Computed values

crystal	symmetry	case	theory	birefringence value (Δn) at λ = 1064 nm	min. phase-matched λ_2ω [nm]
AlOF	R3m	wavelength: 1064	crystal optics for second-harmonic generation (r²SCAN+D4's bands, shifted to HSE06's gap)	0.040	234
KSi2BS6	P1, No. 1	wavelength: 1064	crystal optics for second-harmonic generation (r²SCAN's bands, shifted to HSE06's gap)	0.055	578
metaboric acid	R3, No. 146	wavelength: 1064	crystal optics for second-harmonic generation (r²SCAN's bands, shifted to HSE06's gap)	0.024	288